First-principles data

At the r2SCAN shifted to the HSE06 gap+SOC level, CsRbMgPb in Ama2 shows a refractive index n along [100] at λ = 589 nm of 2.94, an index of refraction along b at a wavelength of 589 nm of 2.64 and a refractive index along the c axis at 589 nm of 2.18.
At the r2SCAN level, Bi₂CuZr₆ in P6̄2m shows a CIE 1976 lightness of 76, a color coordinate a* of 1, a CIE b* of 4 and a chroma (C*_ab) of 4.
At the r2SCAN+rVV10 level, IrLa₄S₃ in I4/mmm shows a plasma energy ħω_p of 2.90 eV, a √⟨v_F²⟩ of 2.91 ×10⁵ m/s, a ρλ of 19.0 ×10⁻¹⁶ Ω m², an ω_p,min of 2.29 eV, a largest principal plasma frequency of 3.16 eV and an electrical resistivity times electron mean free path (ρ·λ) for transport along the best axis of 17.2 ×10⁻¹⁶ Ω m².
At the r2SCAN+rVV10 level, BiAuK₂ in Cmcm shows a 6p-projected electron count per Bi site in the occupied bands of 4.3 and a band center ε_6p − E_VBM of occupied Bi states of -1.33 eV.
According to r2SCAN, TiZrN in C2/m has a mean Bader charge on zirconium atoms of 0.91 e, a mean Bader charge on titanium atoms of 1.01 e and a mean Bader charge on nitrogen atoms of -1.92 e.
According to r2SCAN+rVV10, C₆H₅Cl₃Se in P1̄ has a ratio of bulk to shear moduli (K/G) of 2.00, a longitudinal speed of sound of 3.16 km s⁻¹, a S-wave velocity V_S of 1.73 km s⁻¹, a mean acoustic wave velocity of 1.93 km s⁻¹, a Debye temp. of 242 K and a minimum lattice thermal conductivity κ_min of 0.65 W m-1 K-1.
At the r2SCAN level, monoclinic NbAlO₄ shows an incompressibility of 193 GPa.
At the r2SCAN level, Ni9GaSi2 in P4/mmm (remark: metallic, and in good metals electrons carry most of the heat) shows a ratio of bulk to shear moduli (K/G) of 2.03, a longitudinal speed of sound of 6.64 km s⁻¹, a S-wave velocity V_S of 3.62 km s⁻¹, a mean acoustic wave velocity of 4.04 km s⁻¹, a Debye temp. of 548 K and a minimum lattice thermal conductivity κ_min of 1.6 W m-1 K-1.
According to r2SCAN, Nb₂SrO₄ in Pbcm has an average Bader volume per Sr atom of 18.0 Å³, an average Bader volume per Nb atom of 11.5 Å³ and an average Bader volume per O atom of 13.2 Å³.
According to r2SCAN+rVV10, (C₆H₁₀N₂)Cl₂ in P1̄ has an incompressibility of 22 GPa.
At the r2SCAN+U+rVV10 level, C5H12MnN2O9 in P-1 shows a NN H–O separation of 0.97 angstrom, a NN N–H separation of 1.04 angstrom, a NN H–C separation of 1.08 angstrom, a NN C–O separation of 1.25 angstrom, a smallest nitrogen–nitrogen separation d_min of 1.32 angstrom and a NN N–C separation of 1.35 angstrom.
According to r2SCAN+U, Ru₂FeO₆ in P4₂/mnm has a stiffness matrix element C11 of 276 GPa, a stiffness matrix element C12 of 206 GPa, a stiffness matrix element C13 of 181 GPa, a stiffness matrix element C33 of 420 GPa, a stiffness matrix element C44 of 118 GPa and a stiffness matrix element C66 of 207 GPa.
At the r2SCAN level, CuNa₂PS₄ in I4̄ shows an energy separation between the two highest valence bands of 0.39 eV.
At the r2SCAN level, RuK₃O₃ in Cmcm shows a mean Bader charge on potassium atoms of 0.82 e, a mean Bader charge on ruthenium atoms of 0.97 e and a mean Bader charge on oxygen atoms of -1.14 e.
At the r2SCAN level, Ba3SrO4 in Cmmm shows a mean Bader charge on barium atoms of 1.47 e, a mean Bader charge on strontium atoms of 1.56 e and a mean Bader charge on oxygen atoms of -1.49 e.
At the r2SCAN+rVV10 level, TlNbK₆As₄ in Pnma shows a mean Bader charge on potassium atoms of 0.75 e, a mean Bader charge on niobium atoms of 1.29 e, a mean Bader charge on thallium atoms of -0.08 e and a mean Bader charge on arsenic atoms of -1.43 e.
According to r2SCAN+rVV10, C₂₂H₂₀N₂O₁₈U₂ in P1̄ has an electron effective mass m_n* (density of states) of 9.4 m_e, an effective conduction band density of states (300 K) of 7.2e+20 per cm³, an E_CB2 − E_CB1 of 0.04 eV, an effective mass (holes) of 8.1 m_e, a m_dh* of 8.2 m_e and an effective density of states in the valence band at room temperature of 5.8e+20 per cm³.
According to HSE06, otavite (CdCO3) in R-3c has a calculated minimum direct band gap of 5.63 eV and a calculated fundamental gap including spin–orbit effects of 4.74 eV.
At the r2SCAN level, NpPN in Cmcm shows a ρλ along the worst axis of 540 ×10⁻¹⁶ Ω m².
At the r2SCAN level, CaCoP in P213 shows a NN Co–P separation of 2.14 angstrom and a NN Ca–P separation of 2.93 angstrom.
At the r2SCAN+U level, NaLi3NiTeO6 in C2 shows a 3d-projected electron count per Ni site in the occupied bands of 8.2, a band center ε_3d − E_VBM of occupied Ni states of -2.44 eV, a 5s-projected electron count per Te site in the occupied bands of 0.7, a band center ε_5s − E_VBM of occupied Te states of -9.33 eV, a 5p-projected electron count per Te site in the occupied bands of 1.3 and a band center ε_5p − E_VBM of occupied Te states of -5.47 eV.
According to r2SCAN, AcBa₂KO₄ in P2/m has an atomic volume of 20.3 Å³ per atom.
At the r2SCAN level, Cr₄CuGeS₈ in F4̄3m shows a copper 3d density of states at the Fermi energy per eV per copper atom of 0.010, a chromium 3d density of states at the Fermi energy per eV per chromium atom of 0.11, a germanium 4s density of states at the Fermi energy per eV per germanium atom of 0.32, a germanium 4p density of states at the Fermi energy per eV per germanium atom of 0.029 and a sulfur 3p density of states at the Fermi energy per eV per sulfur atom of 0.074.
According to r2SCAN+rVV10, Cs6Au2I3Cl in C2/m has a mean Bader charge on cesium atoms of 0.81 e, a mean Bader charge on gold atoms of -0.79 e, a mean Bader charge on iodine atoms of -0.80 e and a mean Bader charge on chlorine atoms of -0.86 e.